Crystal & Case & Theory & Remark & Result \\
\hline
substrate-free ZrO2 film with a thickness of 8 cation layers, cut parallel to the (101) plane of the polar Pca21 crystal & spontaneous polarization along c, positive termination gains 1 F⁻ and negative termination gains 1 H⁺, both per 37 Å² & r²SCAN on r²SCAN+rVV10 geometries & not checked against measurements; sensitive to the arrangement of H & vacuum level of the positively polarized surface relative to the negatively polarized surface 0.67 eV \\
amorphous In-Ga-Zn oxide (In:Ga:Zn = 3:1:1) & Ga atom (bonded to 5 O; to 4 O without the defect; 2.54 Å from the defect) at interstitial H (charge +1; as a hydroxyl; nearest metals Ga at 2.5 Å, Zn at 2.6 Å, In at 2.7 Å, In at 2.9 Å and In at 3.1 Å) & DFT (r2SCAN) & not checked against measurements; a learned potential made the glass; without the cell's charged background, about 0.2 eV higher per unit of positive charge; with the core hole its sign may differ & ΔEB(Ga 1s, initial state) with respect to the pristine-film Ga average 0.51 eV; initial-state contribution to the Ga 1s binding energy shift, referenced to the same atom with no defect present 0.11 eV \\